First-principles data

We ran DFT-PBEsol on a lone Co ad-atom on Zr(0001) (remark: functionals disagree on its spin) and found that its shortest distance to an Zr atom at the transition state of the lowest-barrier hop is 2.34 Å, its transition-state height above the clean surface's topmost atom, for the lowest-barrier hop is 1.61 Å and its absolute Hirshfeld spin moment of the adatom at the saddle point of the easiest hop is 0.00 μ_B.